Computed values

Crystal  Case  Theory  Remark  Thermodynamically stable charge state with E_F at the valence band maximum of amorphous HfO2 [e]  Stable defect charge for the Fermi level at the bottom of the conduction band of amorphous HfO2 [e]
an O vacancy near the interface of amorphous HfO2 on amorphous SiO2  0.8 Å into the amorphous SiO2 from interface 1  HSE06  one site in one model; shallow levels aren't counted; a nearby site is lower; a lower state of another sort isn't counted  2  0.00